Calculated properties

Compound & Space group & Functional & Formation energy per atom [eV per atom] \\
\hline
Tm2Co3Si5 & C2/c & r2SCAN meta-GGA & -0.73 \\